Calculated properties

RPBE on r²SCAN geometries gives one impact of a neutral 6.8 eV Xe atom on clean (111)-oriented platinum surface (target at 0 K, bombarded at 45° to the normal, line of incidence 1.17 and 1.94 Å from two Pt atoms in the top surface plane, when the incident particle experiences the largest force) (remark: not checked against measurements; one trajectory, not a mean) a potential energy change ΔE_pot from the resting slab and far-off projectile of 3.89 eV.
RPBE on r²SCAN geometries gives one impact of a neutral 25 eV Ar atom on initially bare Si(100), with buckled dimers (p(2×2)), after adding 13.5 F per nm² (incident along the normal, aimed at a point 0.1 Å from the middle of the widest gap between the top atoms, on a line that passes 1.44 Å from F 0.5 Å below the top and 0.89 Å from Si 3.5 Å below the top, slab at 0 K, at the moment of the greatest force on the projectile) (remark: not checked against measurements; one trajectory, not a mean) a potential energy change ΔE_pot from the resting slab and far-off projectile of 14.65 eV.